{"formula": "cubic Pd3Al", "sg": "Pm-3m", "xc": "WC", "V/N [A^3/atom]": 14}
{"formula": "orthorhombic NbWCoCu", "sg": "Pmm2", "xc": "PET-OMat-S (machine-learned potential)", "V/N [A^3/atom]": 14}
{"formula": "trigonal Sn3S5Te", "sg": "P31m", "xc": "r²SCAN+D3(BJ)", "V/N [A^3/atom]": 25}
{"formula": "NpRh2Ge2", "sg": "I4/mmm", "xc": "MACE-MPA-0 (machine-learned potential)", "V/N [A^3/atom]": 18}